Calculated properties

Mg3RuZn8 [P3m1]
functional: r²SCAN
a: 5.054 angstrom
unit-cell parameter c: 8.112 angstrom